Simulation summary

Q: What does PET-OMAD-S (machine-learned potential) give for GeSi6C7 (space group R3m, rhombohedral)?
A: The elastic constant C44 is 144.2 GPa, the Poisson's ratio (Hill average) is 0.180, the Vickers hardness (empirical estimate) is 25.59 GPa, the longitudinal speed of sound in a polycrystal is 10.90 km/s, the transverse speed of sound in a polycrystal is 6.813 km/s and the elastic Debye temperature is 1018 K.

Q: What does PET-MAD-S 1.6 (machine-learned potential) give for HfTa3Si4 (space group Pmm2) (remark: doubtful: it relaxed to a cell whose proportions differ from the given one's by over 8%; without LO-TO splitting)?
A: The highest zone-center phonon frequency is 422 cm⁻¹.